Computed values

| formula | symmetry | system | functional | result |
|---|---|---|---|---|
| Ba2SrTi3O9 | Amm2 | biaxial ε_∥ = +1.2%, (001) plane | PBEsol | distance from Sr to its farthest first-shell neighbor 2.855 Å; out-of-plane strain ε_⊥ for the (001) orientation -0.626 % |
| strontium titanate | Amm2 | - | PBEsol | distance from Sr to its farthest first-shell neighbor 2.817 Å |
| Sr4Fe4O11 | Cmmm | - | r2SCAN | distance from Sr to its farthest first-shell neighbor 2.959 Å |
| SrHgPBr | Pmm2 | uniaxially strained by -1% along [001] | PBE | distance from Sr to its farthest first-shell neighbor 3.228 Å |
| Sr3ZrHfTiO9 | Amm2 | - | r2SCAN | distance from Sr to its farthest first-shell neighbor 2.981 Å |
| SrMgH4 | Cmc21 | at 6 GPa | PBE | distance from Sr to its farthest first-shell neighbor 2.631 Å; ΔV/V_0 -12.48 % |
| SrCu2O3 | Cmmm | at p = 1.5 GPa | r2SCAN | distance from Sr to its farthest first-shell neighbor 2.616 Å; ΔV/V_0 -1.621 % |
| distrontium cuprate | Immm | biaxial ε_∥ = +0.5%, (001) plane | PBEsol | distance from Sr to its farthest first-shell neighbor 2.639 Å; out-of-plane strain ε_⊥ for the (001) orientation -0.303 % |
| ordered Ba0.5Sr0.5RuO3 | Imm2 | biaxial ε_∥ = -2.4%, (001) plane | PBE | distance from Sr to its farthest first-shell neighbor 3.271 Å; out-of-plane strain ε_⊥ for the (001) orientation 2.055 % |
| SrTaP2Cl | Ima2 | +2.4% biaxial strain in the (001) plane | PBEsol | distance from Sr to its farthest first-shell neighbor 3.661 Å; out-of-plane strain ε_⊥ for the (001) orientation -3.338 % |
| SrSnO3 | Imma | -4.5% biaxial strain in the (001) plane | PBEsol | distance from Sr to its farthest first-shell neighbor 2.545 Å; out-of-plane strain ε_⊥ for the (001) orientation 3.110 % |
| Sr2InTaO6 | C2/m | biaxial ε_∥ = +3%, (100) plane | PBE | distance from Sr to its farthest first-shell neighbor 2.675 Å; out-of-plane strain ε_⊥ for the (100) orientation -2.032 % |